First-principles data

| formula | case | theory | remark | result |
|---|---|---|---|---|
| Si vacancy near the interface of HfO<sub>2</sub>/SiO<sub>2</sub> on Si (110) | 6.5 Å into the Si from interface 4, the lower (110) face of Si against SiO2, at a site bonded to 4 Si | HSE | one site in one model; a nearby site is lower; a lower state of another sort isn't counted; this method missed its lab check | +1/0 CTL with respect to the VBM of Si 0.05 eV; trap depth below the Si conduction band, +1/0 transition 1.07 eV; E<sub>t</sub> − E<sub>v</sub> (+1/0), a-HfO<sub>2</sub> 2.62 eV; trap level (+1/0) below E<sub>C</sub> of a-HfO<sub>2</sub> 2.93 eV; E<sub>t</sub> − E<sub>v</sub> (+1/0), a-SiO<sub>2</sub> 3.63 eV; trap level (+1/0) below E<sub>C</sub> of a-SiO<sub>2</sub> 3.84 eV |
| an N dangling bond (backed by two Si) near the interface of Si3N4 on Si(001) | 0.6 Å into the Si from interface 1 | TASK | one site in one model; the same calculation in HSE06 failed its lab check | 0/-1 CTL with respect to the VBM of Si 0.11 eV |
| vacant Si site near the boundary between Si<sub>4</sub>O<sub>5</sub>N<sub>2</sub> and a Si(001) substrate | located in Si, interface 1 at a distance of 3.4 Å | TASK | one site in one model; one charge is only metastable; a nearby site is lower; a lower state of another sort isn't counted; a broken-symmetry spin state; the same calculation in HSE06 missed its lab check | +1/0 CTL with respect to the VBM of Si -0.18 eV |
| interstitial H atom near the interface of a HfO<sub>2</sub> layer on Si(001) | 0.2 Å into the Si from interface 1, the upper (001) face of Si against HfO2, bonded to 1 O at charge +1, bonded to 2 Hf at charge -1 | HSE | one site in one model; one charge is only metastable; its depth differs with its charge; this method missed its lab check | +1/-1 CTL with respect to the VBM of Si 1.43 eV; trap depth below the Si conduction band, +1/-1 transition -0.30 eV; E<sub>t</sub> − E<sub>v</sub> (+1/-1), a-HfO<sub>2</sub> 3.60 eV; trap level (+1/-1) below E<sub>C</sub> of a-HfO<sub>2</sub> 1.95 eV |
| vacant Si site near the boundary between Al<sub>2</sub>O<sub>3</sub> and a Si(001) substrate | 3.0 Å into the Si from interface 2, the lower (001) face of Si against Al2O3, at a site bonded to 4 Si | HSE | one site in one model; a nearby site is lower; a lower state of another sort isn't counted; a broken-symmetry spin state; this method missed its lab check | +1/0 CTL with respect to the VBM of Si 0.02 eV; trap depth below the Si conduction band, +1/0 transition 1.10 eV; E<sub>t</sub> − E<sub>v</sub> (+1/0), a-Al<sub>2</sub>O<sub>3</sub> 3.44 eV; trap level (+1/0) below E<sub>C</sub> of a-Al<sub>2</sub>O<sub>3</sub> 2.00 eV |
| In substituting for Si, plus added H, near the SiO<sub>2</sub>/Si(001) interface in structural model 3 | located in Si, interface 1 at a distance of 3.4 Å | HISS | one site in one model; one charge is only metastable; the passivant doesn't stay bonded at the defect; its rebonding leaves an atom further out short of a bond; its depth differs with its charge; the same calculation in HSE06 missed its lab check | 0/-1 CTL with respect to the VBM of Si 2.03 eV; 0/-2 CTL with respect to the VBM of Si 1.74 eV; -1/-2 CTL with respect to the VBM of Si 1.44 eV |
| interstitial H near the interface of Hf0.5Zr0.5O2/SiO2 on Si(001) | 2.3 Å into the amorphous Hf0.5Zr0.5O2 from interface 2, the first interface of SiO2 with Hf0.5Zr0.5O2, bonded to 1 O at charge +1, bonded to 2 Hf at charge -1 | TASK | one site in one model; one charge is only metastable; includes a wider rearrangement of the stack; the H stays a proton, with its electrons on the stack's own atoms; the same calculation in HSE06 missed its lab check | 0/-1 CTL with respect to the VBM of Si -0.43 eV |
| interstitial O near the interface of Si2N2O on Si(001) | 4.4 Å into the amorphous Si2N2O from interface 1, bonded to 2 Si at charge 0, bonded to 3 Si at charge -2 | r²SCAN | one site in one model; a metastable level in HSE06; not converged with the cell's size; the same calculation in HSE06 missed its lab check | -1/-2 CTL with respect to the VBM of Si 0.15 eV |